{"compound": "SnZnO₂", "space_group": "P3m1, No. 156", "method": "MACE-MPA-0 (machine-learned potential)", "remark": "doubtful: it relaxed to a cell whose proportions differ from the given one's by over 8%", "elastic modulus C11 [GPa]": 122.8, "elastic modulus C12 [GPa]": 60.92, "elastic modulus C13 [GPa]": 4.94, "elastic modulus C33 [GPa]": 22.31, "elastic modulus C44 [GPa]": -3.87}
{"compound": "CaTiO3", "space_group": "R3m", "method": "DFT-PBE", "remark": "doubtful: the cell is unstable against strain in DFT", "elastic modulus C11 [GPa]": 265.2, "elastic modulus C12 [GPa]": 94.53, "elastic modulus C13 [GPa]": 67.54, "elastic modulus C33 [GPa]": 191.8, "elastic modulus C44 [GPa]": -382.1}
{"compound": "B₃Al₃N₅P", "space_group": "P3m1, No. 156", "method": "PET-MAD-S 1.6 (machine-learned potential)", "elastic modulus C11 [GPa]": 405.6, "elastic modulus C12 [GPa]": 127.8, "elastic modulus C13 [GPa]": 11.66, "elastic modulus C33 [GPa]": 325.0, "elastic modulus C44 [GPa]": -140.4}
{"compound": "TiGe", "space_group": "F-43m, No. 216", "method": "PET-MAD-S 1.6 (machine-learned potential)", "remark": "doubtful: the cell is unstable against strain in DFT", "elastic modulus C11 [GPa]": 51.06, "elastic modulus C12 [GPa]": 69.34, "elastic modulus C44 [GPa]": -14.77}